Simulation summary

tetragonal SrGa₄Sn₄ (space group P4₂/nmc) / r2SCAN meta-GGA / imaginary dielectric function ε_2 (interband only) at 0.5 eV: 149 / imaginary dielectric function ε_2 (interband only) at 0.75 eV: 116 / imaginary dielectric function ε_2 (interband only) at 1 eV: 98 / imaginary dielectric function ε_2 (interband only) at 1.25 eV: 74 / imaginary dielectric function ε_2 (interband only) at 1.5 eV: 59 / imaginary dielectric function ε_2 (interband only) at 2 eV: 30